Simulation summary

Within HSE06@PBE, BiCsF6 (R-3) is found to have a calculated minimum direct band gap of 5.328 eV.